Calculated properties

Q: What does r²SCAN give for a Ga atom (bonded to 4 O; 3.76 Å from the defect) at interstitial H (charge +1; as a hydroxyl; nearest metals Ga at 2.4 Å, Ga at 2.5 Å, Ga at 2.5 Å, Zn at 3.0 Å and Ga at 3.1 Å) in amorphous Ga-Zn oxide (Ga:Zn = 5:1) (remark: not checked against measurements; a learned potential made the glass; without the cell's charged background, about 0.2 eV higher per unit of positive charge; with the core hole its sign may differ)?
A: The ΔE_B(Ga 1s, initial state) with respect to the pristine-film Ga average is 0.01 eV and the Ga 1s BE shift (initial state only, same atom, defective minus pristine) is 0.05 eV.

Task: estimate the r²SCAN result for a Ga atom (neighbours O at 1.81, 1.82 and 1.82 Å; H at 1.74 Å; nearest metal Ga at 3.03 Å; 1.74 Å from the defect) at an O vacancy holding one H (charge +1; as H on metal; the missing O was bonded to 2 Ga and 1 Zn; nearest metals Ga at 1.9 Å, Ga at 2.0 Å, Zn at 2.6 Å, Zn at 3.0 Å and Zn at 3.4 Å) in amorphous Ga-Zn-O with Ga:Zn = 1:5 (remark: not checked against measurements; a learned potential made the glass; without the cell's charged background, about 0.2 eV higher per unit of positive charge; with the core hole its sign may differ).
Answer: ΔE_B(Ga 1s, initial state) with respect to the pristine-film Ga average 0.57 eV and Ga 1s BE shift (initial state only, same atom, defective minus pristine) 0.77 eV

Task: estimate the r²SCAN result for a Ga atom (neighbours O at 1.79, 1.84, 1.85 and 1.90 Å; nearest metal Ga at 3.08 Å; 2.46 Å from the defect) at interstitial H (charge +1; as a hydroxyl; nearest metals Ga at 2.4 Å, Ga at 2.5 Å, Zn at 2.8 Å, Zn at 2.8 Å and Ga at 3.0 Å) in amorphous Ga-Zn oxide (Ga:Zn = 1:1) (remark: not checked against measurements; a learned potential made the glass; without the cell's charged background, about 0.2 eV higher per unit of positive charge; with the core hole its sign may differ).
Answer: ΔE_B(Ga 1s, initial state) with respect to the pristine-film Ga average 0.22 eV and Ga 1s BE shift (initial state only, same atom, defective minus pristine) 0.72 eV

Task: estimate the r²SCAN result for a Ga atom (bonded to 4 O; 2.51 Å from the defect) at an O vacancy (charge +2; the missing O was bonded to 3 Ga; nearest metals Ga at 2.1 Å, Ga at 2.4 Å, Ga at 2.5 Å, In at 3.2 Å and Ga at 3.3 Å) in amorphous In-Ga-O with In:Ga = 1:2 (remark: not checked against measurements; a learned potential made the glass; without the cell's charged background, about 0.2 eV higher per unit of positive charge; with the core hole its sign may differ).
Answer: ΔE_B(Ga 1s, initial state) with respect to the pristine-film Ga average 0.08 eV and Ga 1s BE shift (initial state only, same atom, defective minus pristine) -0.11 eV

Q: What does r²SCAN give for a Ga atom (bonded to 4 O; 3.31 Å from the defect) at an O vacancy holding two H (charge +2; as one H on metal and a hydroxyl; the missing O was bonded to 2 In and 1 Ga; nearest metals Ga at 1.7 Å, In at 2.3 Å, In at 2.9 Å, In at 3.3 Å and Zn at 3.4 Å) in a-InGaZnO (In:Ga:Zn = 3:1:1) (remark: not checked against measurements; a learned potential made the glass; includes a lasting rearrangement of the glass; without the cell's charged background, about 0.2 eV higher per unit of positive charge; with the core hole its sign may differ)?
A: The ΔE_B(Ga 1s, initial state) with respect to the pristine-film Ga average is 0.10 eV and the Ga 1s BE shift (initial state only, same atom, defective minus pristine) is 0.13 eV.

Q: What does r²SCAN give for a Ga atom (with a share of the trapped electrons; neighbours O at 1.91, 1.92 and 2.09 Å; nearest metal In at 2.82 Å; 2.26 Å from the defect) at an O vacancy holding one H (charge -1; as H on metal; the missing O was bonded to 1 In, 1 Ga and 1 Zn; nearest metals In at 1.8 Å, Zn at 2.1 Å, Ga at 2.3 Å, In at 3.2 Å and In at 3.3 Å) in a-InGaZnO (In:Ga:Zn = 2:3:1) (remark: not checked against measurements; a learned potential made the glass; it may ionize in a larger cell; metals trap two of the electrons, and in HSE06 such forms are almost never as stable as charge +1; includes a lasting rearrangement of the glass; without the cell's charged background, about 0.2 eV higher per unit of positive charge; with the core hole its sign may differ)?
A: The ΔE_B(Ga 1s, initial state) with respect to the pristine-film Ga average is 0.15 eV and the Ga 1s BE shift (initial state only, same atom, defective minus pristine) is -0.20 eV.

Q: What does r²SCAN give for a Ga atom (bonded to 5 O; 2.38 Å from the defect) at interstitial H (charge +1; as a hydroxyl; nearest metals Ga at 2.4 Å, Ga at 2.4 Å, Ga at 2.8 Å, Ga at 3.0 Å and Ga at 3.3 Å) in amorphous-phase Ga2O3 (remark: not checked against measurements; a learned potential made the glass; without the cell's charged background, about 0.2 eV higher per unit of positive charge; with the core hole its sign may differ)?
A: The ΔE_B(Ga 1s, initial state) with respect to the pristine-film Ga average is 0.14 eV and the Ga 1s BE shift (initial state only, same atom, defective minus pristine) is 0.20 eV.

Task: estimate the r²SCAN result for a Ga atom (neighbours O at 1.84, 1.87 and 1.93 Å; H at 1.58 Å; nearest metal In at 3.05 Å; 1.58 Å from the defect) at an O vacancy holding one H (charge +1; as H on metal; the missing O was bonded to 1 In, 2 Ga and 1 Zn; nearest metals Ga at 1.8 Å, In at 2.3 Å, Ga at 2.8 Å, Zn at 2.9 Å and Zn at 3.2 Å) in a-InGaZnO (In:Ga:Zn = 1:4:1) (remark: not checked against measurements; a learned potential made the glass; without the cell's charged background, about 0.2 eV higher per unit of positive charge; with the core hole its sign may differ).
Answer: ΔE_B(Ga 1s, initial state) with respect to the pristine-film Ga average 0.68 eV and Ga 1s BE shift (initial state only, same atom, defective minus pristine) 0.50 eV

Q: What does r²SCAN give for a Ga atom (bonded to 4 O; 3.52 Å from the defect) at interstitial H (charge -1; as H on metal; nearest metals Zn at 1.8 Å, Zn at 1.8 Å, Zn at 2.5 Å, Zn at 2.7 Å and In at 3.0 Å) in a-InGaZnO (In:Ga:Zn = 1:1:2) (remark: not checked against measurements; a learned potential made the glass; usually not the lowest form at this charge; without the cell's charged background, about 0.2 eV higher per unit of positive charge; with the core hole its sign may differ)?
A: The ΔE_B(Ga 1s, initial state) with respect to the pristine-film Ga average is -0.18 eV and the Ga 1s BE shift (initial state only, same atom, defective minus pristine) is 0.01 eV.

Q: What does r²SCAN give for a Ga atom (bonded to 4 O; 3.91 Å from the defect) at an O vacancy holding one H (charge +1; as H on metal; the missing O was bonded to 2 Ga and 1 Zn; nearest metals Ga at 1.9 Å, Zn at 2.0 Å, Ga at 2.5 Å, Ga at 2.5 Å and Zn at 3.5 Å) in amorphous Ga-Zn oxide (Ga:Zn = 2:1) (remark: not checked against measurements; a learned potential made the glass; includes a lasting rearrangement of the glass; without the cell's charged background, about 0.2 eV higher per unit of positive charge; with the core hole its sign may differ)?
A: The ΔE_B(Ga 1s, initial state) with respect to the pristine-film Ga average is -0.05 eV and the Ga 1s BE shift (initial state only, same atom, defective minus pristine) is 0.11 eV.

Task: estimate the r²SCAN result for a Ga atom (neighbours O at 1.83, 1.84 and 1.86 Å; H at 1.65 Å; nearest metal Zn at 3.08 Å; 1.65 Å from the defect) at an O vacancy holding one H (charge +1; as H on metal; the missing O was bonded to 1 Ga and 2 Zn; nearest metals Ga at 1.8 Å, Zn at 2.1 Å, Zn at 2.8 Å, Zn at 3.2 Å and Zn at 3.3 Å) in a-InGaZnO (In:Ga:Zn = 1:1:4) (remark: not checked against measurements; a learned potential made the glass; without the cell's charged background, about 0.2 eV higher per unit of positive charge; with the core hole its sign may differ).
Answer: ΔE_B(Ga 1s, initial state) with respect to the pristine-film Ga average 0.81 eV and Ga 1s BE shift (initial state only, same atom, defective minus pristine) 0.64 eV

Q: What does r²SCAN give for a Ga atom (bonded to 5 O; 3.85 Å from the defect) at an O vacancy with one H 2.6 Å away (charge -1; as H on metal; the missing O was bonded to 2 In and 2 Zn; the metals nearest to the vacant site are In at 1.6 Å, In at 2.0 Å, Zn at 2.2 Å, Zn at 2.3 Å and Ga at 3.4 Å) in amorphous InGaZnO4 of low density (5.24 g/cm³) (remark: not checked against measurements; a learned potential made the glass; metals trap two of the electrons, and in HSE06 such forms are almost never as stable as charge +1; without the cell's charged background, about 0.2 eV higher per unit of positive charge; with the core hole its sign may differ)?
A: The ΔE_B(Ga 1s, initial state) with respect to the pristine-film Ga average is -0.22 eV and the Ga 1s BE shift (initial state only, same atom, defective minus pristine) is -0.11 eV.

Task: estimate the r²SCAN result for a Ga atom (bonded to 4 O; 2.86 Å from the defect) at an O vacancy (charge 0; the missing O was bonded to 1 In and 2 Ga; nearest metals Ga at 1.4 Å, In at 2.0 Å, Ga at 2.7 Å, Ga at 2.9 Å and Ga at 3.3 Å) in amorphous In-Ga oxide (In:Ga = 1:5) (remark: not checked against measurements; a learned potential made the glass; with the core hole its sign may differ).
Answer: ΔE_B(Ga 1s, initial state) with respect to the pristine-film Ga average 0.04 eV and Ga 1s BE shift (initial state only, same atom, defective minus pristine) 0.25 eV

Task: estimate the r²SCAN result for a Ga atom (bonded to 4 O; 3.31 Å from the defect) at an O vacancy (charge +2; the missing O was bonded to 3 Zn; nearest metals Zn at 2.1 Å, Zn at 2.7 Å, Zn at 2.7 Å, Ga at 3.2 Å and Zn at 3.3 Å) in amorphous Ga-Zn-O with Ga:Zn = 1:2 (remark: not checked against measurements; a learned potential made the glass; includes a lasting rearrangement of the glass; without the cell's charged background, about 0.2 eV higher per unit of positive charge; with the core hole its sign may differ).
Answer: ΔE_B(Ga 1s, initial state) with respect to the pristine-film Ga average -0.10 eV and Ga 1s BE shift (initial state only, same atom, defective minus pristine) -0.23 eV

Q: What does r²SCAN give for a Ga atom (neighbours O at 1.80, 1.84 and 1.91 Å; H at 1.60 Å; nearest metal Zn at 2.72 Å; 1.6 Å from the defect) at an O vacancy holding two H (charge 0; as two H on metals; the missing O was bonded to 2 Ga and 1 Zn; nearest metals Ga at 1.8 Å, Ga at 1.9 Å, Zn at 2.5 Å, Ga at 2.6 Å and Zn at 3.2 Å) in amorphous In-Ga-Zn oxide (In:Ga:Zn = 1:3:6) (remark: not checked against measurements; a learned potential made the glass; with the core hole its sign may differ)?
A: The ΔE_B(Ga 1s, initial state) with respect to the pristine-film Ga average is 0.58 eV and the Ga 1s BE shift (initial state only, same atom, defective minus pristine) is 0.04 eV.

Task: estimate the r²SCAN result for a Ga atom (bonded to 4 O; to 5 O without the defect; 2.30 Å from the defect) at an O vacancy (charge +2; the missing O was bonded to 2 Ga and 1 Zn; nearest metals Zn at 2.1 Å, Ga at 2.3 Å, Ga at 2.9 Å, Ga at 3.0 Å and Zn at 3.7 Å) in a-InGaZnO (In:Ga:Zn = 1:2:1) (remark: not checked against measurements; a learned potential made the glass; without the cell's charged background, about 0.2 eV higher per unit of positive charge; with the core hole its sign may differ).
Answer: ΔE_B(Ga 1s, initial state) with respect to the pristine-film Ga average -0.27 eV and Ga 1s BE shift (initial state only, same atom, defective minus pristine) -0.33 eV